DFT results

tetragonal Hf2TaGe2 in P4/mbm; r2SCAN meta-GGA; crystal density: 12.70 g/cm^3; energy relative to competing phases: -7 meV per atom; crystal binding energy relative to isolated atoms: 6.39 eV per atom; total density of states (TDOS) at EF: 0.33 per eV per atom
orthorhombic LiHgI3 in Cmc21; r2SCAN+rVV10; crystal density: 5.63 g/cm^3; energy relative to competing phases: 4 meV per atom; crystal binding energy relative to isolated atoms: 2.09 eV per atom
K2SiN2 in Ibam; r2SCAN meta-GGA; crystal density: 2.71 g/cm^3; energy relative to competing phases: 6 meV per atom; crystal binding energy relative to isolated atoms: 3.90 eV per atom
Sc12Ni5In in Immm; r2SCAN meta-GGA; crystal density: 4.44 g/cm^3; energy relative to competing phases: -5 meV per atom; crystal binding energy relative to isolated atoms: 4.47 eV per atom; total density of states (TDOS) at EF: 0.93 per eV per atom
trigonal Ca2ZrN2 in P-3m1; r2SCAN+rVV10; crystal density: 3.85 g/cm^3; energy relative to competing phases: 59 meV per atom; crystal binding energy relative to isolated atoms: 5.41 eV per atom; total density of states (TDOS) at EF: 0.34 per eV per atom
orthorhombic SrAuGa in Imm2; r2SCAN meta-GGA; crystal density: 8.21 g/cm^3; energy relative to competing phases: -19 meV per atom; crystal binding energy relative to isolated atoms: 3.41 eV per atom; total density of states (TDOS) at EF: 0.49 per eV per atom
rhombohedral BiInTe2 in R-3m; r2SCAN meta-GGA; crystal density: 7.14 g/cm^3; energy relative to competing phases: 61 meV per atom; crystal binding energy relative to isolated atoms: 2.59 eV per atom; total density of states (TDOS) at EF: 0.01 per eV per atom
hexagonal Sr2Ga3Al in P-6m2; r2SCAN meta-GGA; crystal density: 4.34 g/cm^3; energy relative to competing phases: 3 meV per atom; crystal binding energy relative to isolated atoms: 3.14 eV per atom; total density of states (TDOS) at EF: 0.41 per eV per atom
tetragonal Ag2CdSiS4 in I-42m; r2SCAN meta-GGA; crystal density: 4.52 g/cm^3; energy relative to competing phases: 14 meV per atom; crystal binding energy relative to isolated atoms: 3.46 eV per atom
tetragonal CaGeTe2 in P4/mmm; r2SCAN+rVV10; crystal density: 5.20 g/cm^3; crystal binding energy relative to isolated atoms: 3.74 eV per atom
AgHg2InTe4 in I-42m; r2SCAN+rVV10; crystal density: 6.91 g/cm^3; energy relative to competing phases: 1 meV per atom; crystal binding energy relative to isolated atoms: 2.41 eV per atom
orthorhombic SrPdIn4 in Cmcm; r2SCAN meta-GGA; crystal density: 7.33 g/cm^3; energy relative to competing phases: 2 meV per atom; crystal binding energy relative to isolated atoms: 3.14 eV per atom; total density of states (TDOS) at EF: 0.35 per eV per atom
Mg2ZnO3 in P-3m1; vdW-DF3-opt2; crystal density: 4.68 g/cm^3; energy relative to competing phases: 39 meV per atom
tetragonal Fe6RhSi in P4/mmm; r2SCAN meta-GGA; crystal density: 8.01 g/cm^3; energy relative to competing phases: 106 meV per atom; crystal binding energy relative to isolated atoms: 4.89 eV per atom; total density of states (TDOS) at EF: 0.70 per eV per atom
La3Sc5O12 in Ia-3d; r2SCAN meta-GGA; crystal density: 4.86 g/cm^3; energy relative to competing phases: 81 meV per atom; crystal binding energy relative to isolated atoms: 7.06 eV per atom
hexagonal Ti3SiN2 in P63/mmc; r2SCAN meta-GGA; crystal density: 4.89 g/cm^3; energy relative to competing phases: 42 meV per atom; crystal binding energy relative to isolated atoms: 6.23 eV per atom; total density of states (TDOS) at EF: 0.39 per eV per atom